DFT results

Within r²SCAN, Ta-substituted SnO₂ (P42/mnm, Sn-site dopant fraction x = 6.25%, N_Ta = 1.7×10²¹ cm⁻³) (neutral dopants in a periodic supercell, undoped r2SCAN lattice parameters, without SOC) (remark: the same calculation in HSE06 missed its lab check) is found to have a theoretical doping-induced band gap change between the host-like band edges of 0.177 eV.
Within ωB97X-D3(BJ), gaseous CaCl2⁺ (doublet, cation of: calcium dichloride) is found to have a Hirshfeld charge on Ca of 1.15 e, a Hirshfeld charge on each Cl atom of -0.08 e, a Hirshfeld spin on Ca of 0.01 and an integrated spin density on each Cl atom (Hirshfeld partitioning) of 0.50.
Within transition-state theory on optB88-vdW//r²SCAN+rVV10, the reaction MoOCl4 → MoOCl3* + Cl* at a full inhibitor layer of pyridine (bound by pyridine → C5H4N* + ½ H2; 4.6 per nm²) on clean molybdenum (110) surface (1.54 nm² slab cell, gas phase at 10 Pa) (remark: not checked against measurements; a higher saddle may lie on the way; each molecule is taken to wait as the bound ion; from a constrained structure, not a true saddle; the top may be a constrained point on the way into the layer; with estimated vibrations) is found to have a common logarithm of the rate coefficient for the reverse process (per second) at 400 °C of -1.1.
The reaction Ge2H5* → GeH* + GeH4(g) (elimination from an adsorbed fragment; the group's GeH3 leaves with one of its own H atoms) at two bonded surface atoms (Ge-Ge2H5 and Ge-H) on otherwise H-covered Si(110) (1.25 nm² cell) was studied in rev-vdW-DF2//r²SCAN+rVV10 (remark: not checked against measurements; the products lie above the transition state; the saddle covers only part of the step), where its activation barrier equals 1.26 eV and its effective energy barrier including the desorption step (largest climb from any state to any later state) equals 1.32 eV.
A surface O atom (bonded to 3 Ti, and to Hf of the adsorbate; 0.1 Å above the adsorbate-free surface's top heavy atom) beside intact adsorbed HfF4 on (111)-oriented TiN with O on every N site of the next growth layer and H attached to one of every three such O atoms (at a coverage of 1.08/nm²) was studied in r²SCAN+rVV10 (remark: an idealized termination), where its shortest O–Ti bond length equals 2.09 Å, its maximum bond distance r_max(O–Ti) equals 2.10 Å and its length of the O-Hf bond to the adsorbed species equals 2.22 Å.
Within r²SCAN, interstitial F next to interstitial H in diamond cubic Si (Fd-3m) (in its lowest form at each charge) is found to have a lowest principal value of the force dipole tensor at defect charge q = 0 (positive when it dilates the crystal) of 5.6 eV, a second-largest principal component of the elastic dipole tensor for charge state 0 (positive if the defect expands the lattice) of 5.6 eV and a largest eigenvalue of the defect force-dipole tensor at charge 0 (positive when the defect expands the lattice) of 16.7 eV.
the gas-phase ligand exchange Ru(C2H5)Cp(CO)2 + SiH2Cl2 → RuCpCl(CO)2 + SiH2ClCH2CH3 was studied in transition-state theory with Eckart tunneling on PBE0-D3(BJ)//ωB97X-D3(BJ) (remark: not checked against measurements; part of the path wasn't followed, so the barrier may be higher), where its log₁₀[k_∞(100 °C)/(cm³ molec⁻¹ s⁻¹)] equals -33.5, its log₁₀[k_∞(200 °C)/(cm³ molec⁻¹ s⁻¹)] equals -29.6, its log₁₀[k_∞(300 °C)/(cm³ molec⁻¹ s⁻¹)] equals -27.1 and its log₁₀[k_∞(400 °C)/(cm³ molec⁻¹ s⁻¹)] equals -25.3.
An O atom (bonded to 1 Ga and 3 Zn; 3.12 Å from the defect) at an O vacancy (charge 0; the missing O was bonded to 4 Zn; nearest metals Zn at 1.7 Å, Zn at 1.8 Å, Zn at 2.0 Å, Zn at 2.1 Å and Zn at 2.8 Å) in amorphous In-Ga-Zn-O (In:Ga:Zn = 1:1:4) was studied in r²SCAN (remark: not checked against measurements; a learned potential made the glass; with the core hole its sign may differ), where its initial-state oxygen 1s core-electron binding energy minus its mean value in the film without defects equals -0.09 eV and its initial-state O 1s core-level binding energy shift relative to the same atom in the defect-free structure equals -0.01 eV.